With PBEsol+SOC, we obtain for BaMnSnSb [Cmcm] a maximum absolute m_orb over all atomic sites of 0.038 μB.
Calculations on BiFePbSrO6 [F-43m] with LDA+SOC (remark: not the ground state) yield a maximum absolute m_orb over all atomic sites of 0.028 μB.